Calculations on Sn4AsTe2Se (P2/m) with r2SCAN+rVV10 yield a B0 of 55 GPa.
Calculations on Bi2CaO6 (P-31m) with r2SCAN yield a B0 of 91 GPa.